First-principles data

MACE-MPA-0 (machine-learned potential) gives Co substituting for Ni in HfNi4Au in F-43m (1 in 16) a ΔE_sub of 0.4 eV.

BEEF-vdW gives Hf substituting for Nb (site 3 of 3) in 4H-NbSe2 in P-6m2 (1 in 12) a mean density of states in a window of roughly ±0.4 eV centred on EF of 0.729 states/eV per atom.

HSE06 gives Ge substituting for Sn (Ge_Sn) in Sn3Pd2RhY3 in No. 157 (substituted fraction x = 1/9) a ΔE_sub of 0.2 eV.

PBEsol predicts that VTi3C2N2 (010) in No. 12 (6.0-Å-thick slab) (remark: doubtful: the average over energy may be far from the value at the Fermi level itself, and can even change the other way) has a mean density of states in a window of roughly ±0.2 eV centred on EF of 0.468 states/eV per atom.

PBEsol gives Bi3Sr8SbO2 in No. 38 (remark: doubtful: a reported test of magnetic order or of stability may not show what is said of it) a mixing energy relative to Sr4Bi2O and Sr4Sb2O in the I4/mmm structure of -1.663 meV per atom.

HSE06 predicts that BaHAt (100) in No. 129 (9.4-Å-thick slab) has an E_vac − E_VBM of 5.1 eV.

r2SCAN+rVV10+SOC gives As substituting for Ge (next to 2 Ge and 2 Sn) in SnGe in P-4m2 (1 in 16) a mean density of states in a window of roughly ±0.4 eV centred on EF of 0.135 states/eV per atom.

HSE06 predicts that Pb substituting for Ge (Pb_Ge) (site 4 of 12) in Ge3Si in No. 160 (substituted fraction x = 1/36) has a computed largest energy gap near the Fermi level of 0.956 eV and a computed HOMO-LUMO gap of 0.956 eV.